formula, system, method, remark, result
HCHO adsorbed on θ-CuAl2(101) (Al/Cu-terminated), -, detailed balance with unit sticking on rev-vdW-DF2, this method missed its lab check on binding energies, common logarithm of the desorption rate coefficient k_des in s⁻¹ at 200 °C 1.1; common logarithm of the desorption rate coefficient k_des in s⁻¹ at 300 °C 3.9; common logarithm of the desorption rate coefficient k_des in s⁻¹ at 400 °C 5.9
HF adsorbed on the Ir (100) facet, -, detailed balance with unit sticking on optB88-vdW//rev-vdW-DF2, the same calculation in rev-vdW-DF2 missed its lab check on binding energies, common logarithm of the desorption rate coefficient k_des in s⁻¹ at 200 °C 10.9; common logarithm of the desorption rate coefficient k_des in s⁻¹ at 300 °C 11.1; common logarithm of the desorption rate coefficient k_des in s⁻¹ at 400 °C 11.3
CH3CHCH2 adsorbed on the Rh (100) facet, -, detailed balance with unit sticking on r²SCAN+rVV10//rev-vdW-DF2, the same calculation in rev-vdW-DF2 missed its lab check on binding energies, common logarithm of the desorption rate coefficient k_des in s⁻¹ at 200 °C -0.9; common logarithm of the desorption rate coefficient k_des in s⁻¹ at 300 °C 2.2; common logarithm of the desorption rate coefficient k_des in s⁻¹ at 400 °C 4.3
AlHCl2 adsorbed on Al/Cu-terminated η2-CuAl(001) (axes b < c < a), -, detailed balance with unit sticking on RPBE//rev-vdW-DF2, the same calculation in rev-vdW-DF2 missed its lab check on binding energies, common logarithm of the desorption rate coefficient k_des in s⁻¹ at 200 °C 3.8; common logarithm of the desorption rate coefficient k_des in s⁻¹ at 300 °C 6.1; common logarithm of the desorption rate coefficient k_des in s⁻¹ at 400 °C 7.6
Mo(C6H6)2 adsorbed on the (110) facet of tetragonal-phase MoSi2 terminated by molybdenum and silicon, -, detailed balance with unit sticking on r²SCAN+rVV10//rev-vdW-DF2, the same calculation in rev-vdW-DF2 missed its lab check on binding energies, common logarithm of the desorption rate coefficient k_des in s⁻¹ at 200 °C 6.6; common logarithm of the desorption rate coefficient k_des in s⁻¹ at 300 °C 8.2; common logarithm of the desorption rate coefficient k_des in s⁻¹ at 400 °C 9.3
AlH2(CH3) adsorbed on Al-terminated NiAl(100), -, detailed balance with unit sticking on optB88-vdW//rev-vdW-DF2, the same calculation in rev-vdW-DF2 missed its lab check on binding energies, common logarithm of the desorption rate coefficient k_des in s⁻¹ at 200 °C -11.3; common logarithm of the desorption rate coefficient k_des in s⁻¹ at 300 °C -6.4; common logarithm of the desorption rate coefficient k_des in s⁻¹ at 400 °C -3.0
SiHF3 adsorbed on Co/Si-terminated CoSi2(110), -, detailed balance with unit sticking on optB88-vdW//rev-vdW-DF2, the same calculation in rev-vdW-DF2 missed its lab check on binding energies, common logarithm of the desorption rate coefficient k_des in s⁻¹ at 200 °C 12.6; common logarithm of the desorption rate coefficient k_des in s⁻¹ at 300 °C 12.9; common logarithm of the desorption rate coefficient k_des in s⁻¹ at 400 °C 13.1
HfF3 adsorbate on the Si termination of HfSi(210) (axis convention b < c < a), -, detailed balance with unit sticking on r²SCAN+rVV10//rev-vdW-DF2, the same calculation in rev-vdW-DF2 missed its lab check on binding energies, common logarithm of the desorption rate coefficient k_des in s⁻¹ at 200 °C -19.6; common logarithm of the desorption rate coefficient k_des in s⁻¹ at 300 °C -13.1; common logarithm of the desorption rate coefficient k_des in s⁻¹ at 400 °C -8.6
adsorbed NH3 on Sc–Si-terminated ScSi(010) (lattice constants ordered c < a < b), -, detailed balance with unit sticking on rev-vdW-DF2, this method missed its lab check on binding energies, common logarithm of the desorption rate coefficient k_des in s⁻¹ at 200 °C 4.5; common logarithm of the desorption rate coefficient k_des in s⁻¹ at 300 °C 6.2; common logarithm of the desorption rate coefficient k_des in s⁻¹ at 400 °C 7.4
Al(N(CH3)2)2(CH3) adsorbed on Al-terminated D023-ZrAl3(110), -, detailed balance with unit sticking on r²SCAN+rVV10//rev-vdW-DF2, the same calculation in rev-vdW-DF2 missed its lab check on binding energies, common logarithm of the desorption rate coefficient k_des in s⁻¹ at 200 °C -10.8; common logarithm of the desorption rate coefficient k_des in s⁻¹ at 300 °C -5.4; common logarithm of the desorption rate coefficient k_des in s⁻¹ at 400 °C -1.6
"cyclo[C(CH2CH3)CH2CH2CH2CH](ads) on Ni2Al3(10-11), Al-terminated", -, detailed balance with unit sticking on r²SCAN+rVV10//rev-vdW-DF2, the same calculation in rev-vdW-DF2 missed its lab check on binding energies, common logarithm of the desorption rate coefficient k_des in s⁻¹ at 200 °C 1.2; common logarithm of the desorption rate coefficient k_des in s⁻¹ at 300 °C 4.1; common logarithm of the desorption rate coefficient k_des in s⁻¹ at 400 °C 6.1
Al(Me-amd)(CH3)2* on Ru(10-11), "Me-amd: N,N'-dimethylacetamidinate", detailed balance with unit sticking on rev-vdW-DF2, "this method missed its lab check on binding energies; some starts fell apart, so it may be short-lived", common logarithm of the desorption rate coefficient k_des in s⁻¹ at 400 °C -1.1
H2O2 adsorbed on the Pt (111) facet, -, detailed balance with unit sticking on rev-vdW-DF2, "this method missed its lab check on binding energies; some starts fell apart, so it may be short-lived", common logarithm of the desorption rate coefficient k_des in s⁻¹ at 200 °C 10.6; common logarithm of the desorption rate coefficient k_des in s⁻¹ at 300 °C 11.4; common logarithm of the desorption rate coefficient k_des in s⁻¹ at 400 °C 11.9
Ni(CH2CHCH2)2 adsorbed on Ni-terminated δ-Ni2Si(100) (axes b < a < c), -, detailed balance with unit sticking on optB88-vdW//rev-vdW-DF2, the same calculation in rev-vdW-DF2 missed its lab check on binding energies, common logarithm of the desorption rate coefficient k_des in s⁻¹ at 200 °C -12.8; common logarithm of the desorption rate coefficient k_des in s⁻¹ at 300 °C -7.4; common logarithm of the desorption rate coefficient k_des in s⁻¹ at 400 °C -3.7
"HBr adsorbed on the TiSi2 (131) facet terminated by silicon and titanium (C54 structure, a axis shortest, c axis longest)", -, detailed balance with unit sticking on RPBE//rev-vdW-DF2, "the same calculation in rev-vdW-DF2 missed its lab check on binding energies; some starts fell apart, so it may be short-lived", common logarithm of the desorption rate coefficient k_des in s⁻¹ at 200 °C 12.3; common logarithm of the desorption rate coefficient k_des in s⁻¹ at 300 °C 12.6; common logarithm of the desorption rate coefficient k_des in s⁻¹ at 400 °C 12.8
MoO2I adsorbed on Mo(111), -, detailed balance with unit sticking on optB88-vdW//rev-vdW-DF2, "the same calculation in rev-vdW-DF2 missed its lab check on binding energies; a pose with a barely broken bond is lower; some starts fell apart, so it may be short-lived", common logarithm of the desorption rate coefficient k_des in s⁻¹ at 200 °C -54.4; common logarithm of the desorption rate coefficient k_des in s⁻¹ at 300 °C -41.6; common logarithm of the desorption rate coefficient k_des in s⁻¹ at 400 °C -32.6
C2H2 adsorbed on a Si-terminated ZrSi2(021) slab (axes c < a < b), -, detailed balance with unit sticking on RPBE//rev-vdW-DF2, the same calculation in rev-vdW-DF2 missed its lab check on binding energies, common logarithm of the desorption rate coefficient k_des in s⁻¹ at 200 °C -2.3; common logarithm of the desorption rate coefficient k_des in s⁻¹ at 300 °C 1.1; common logarithm of the desorption rate coefficient k_des in s⁻¹ at 400 °C 3.5
Ru(Me-amd)2(CO)2 adsorbed on Al/Ru-terminated RuAl(110), "Me-amd: N,N'-dimethylacetamidinate", detailed balance with unit sticking on optB88-vdW//rev-vdW-DF2, "the same calculation in rev-vdW-DF2 missed its lab check on binding energies; some starts fell apart, so it may be short-lived", common logarithm of the desorption rate coefficient k_des in s⁻¹ at 200 °C -18.5; common logarithm of the desorption rate coefficient k_des in s⁻¹ at 300 °C -10.8; common logarithm of the desorption rate coefficient k_des in s⁻¹ at 400 °C -5.4
CH2CCH2 adsorbed on Hf/N-terminated HfN(100), -, detailed balance with unit sticking on rev-vdW-DF2, this method missed its lab check on binding energies, common logarithm of the desorption rate coefficient k_des in s⁻¹ at 200 °C -3.5; common logarithm of the desorption rate coefficient k_des in s⁻¹ at 300 °C 0.1; common logarithm of the desorption rate coefficient k_des in s⁻¹ at 400 °C 2.6